KPdH4 (space group P4/mmm) | r2SCAN+rVV10 | highest Drude plasma frequency along any direction 6.37 eV